Simulation summary

r²SCAN on r²SCAN+rVV10 geometries run on hydroxylated monoclinic (-111) HfO₂ with surface densities of 2.3 × 10¹⁴ cm⁻² terminal OH, 2.3 × 10¹⁴ cm⁻² bridging OH and 2.3 × 10¹⁴ cm⁻² H₂O, surface Hf atom (bonded to 6 O, and to N of the adsorbate; 1.9 Å below the adsorbate-free surface's top heavy atom) beside the adsorbed product of the step O-H* + SiH(NMe2)3 → O-SiH(NMe2)2* + HNMe2, 0.76 nm⁻² coverage (remark: the product may have lower forms) finished: ground-state q_Bader(Hf) = 2.66 e, Bader charge of Hf with the core hole (hole charge included) = 2.77 e
DFT (r2SCAN) run on HfZrO₄ (Pc), La-vacancy pair (LaHf–VO), polar orthorhombic phase, Hf and Zr in alternate (001) planes, charge -1, on the O site with 2 Hf at 2.04 to 2.13 Å and 1 Zr at 2.17 Å, atom: Hf with 6 O at 2.03 to 2.24 Å, 2.2 Å from the defect (remark: the vacancy's electrons may be shared out unevenly) finished: Hf Bader charge q (ground state) = 2.27 e, Bader charge difference Δq of Hf (defective minus pristine crystal) = -0.39 e
r²SCAN on r²SCAN+rVV10 geometries run on bare Ir(111) surface, Hf atom (bonded to 3 N and C, and to 2 Ir of the surface) of intact adsorbed HfCp(NMe2)3, 0.98 nm⁻² coverage (remark: partly dissociated, with a bond stretched by over 18%) finished: ground-state q_Bader(Hf) = 2.15 e, Bader charge of Hf with the core hole (hole charge included) = 1.90 e, adsorbate Bader electron gain in the core-hole state (overstates charge transfer) = 1.09